At the r2SCAN level, Pd5Bi (No. 67) shows an energy of formation of -0.18 eV/atom.
According to r2SCAN, Ac3AuO6 (No. 10) has an energy of formation of -2.87 eV/atom.